Simulation summary

compound; case; method; ²⁷Al C_Q [MHz]; ∫(ρ↑ − ρ↓) dV over the atom's Voronoi cell [electrons]
wurtzite AlN; (Mg_{Al}–B_{Al}) defect complex, charge +1, spin 1, about Cs symmetry, nucleus: Al with 4 N at 1.87 to 1.91 Å, 5.88 Å from the atom with the most spin, mean of 2 alike; r2SCAN on HSE06 geometries; 4.80; -0.005